First-principles data

## Hg2Ge2AsP3 (space group C2)
r2SCAN+rVV10 results
shear modulus: 38 GPa
Young's modulus: 97 GPa

## Ba3DyRuIrO9 (space group P63mc)
r²SCAN results
shear modulus: 50 GPa
Young's modulus: 132 GPa

## Hf3GeO8 (space group P-43m)
r2SCAN+rVV10 results
shear modulus: 102 GPa
Young's modulus: 270 GPa

## OsGa (space group Pm-3m)
r²SCAN results
shear modulus: 113 GPa
Young's modulus: 296 GPa

## Na2CaBi2Nb4O15 (space group Cmc21)
r²SCAN results
shear modulus: 61 GPa
Young's modulus: 149 GPa

## Y2Ge (space group P-62m)
r2SCAN+rVV10 results
shear modulus: 45 GPa
Young's modulus: 111 GPa

## GdV2O4 (space group Fddd)
r2SCAN+U results
shear modulus: 71 GPa
Young's modulus: 188 GPa

## Nb5Te4 (space group I4/m)
r²SCAN results
shear modulus: 42 GPa
Young's modulus: 107 GPa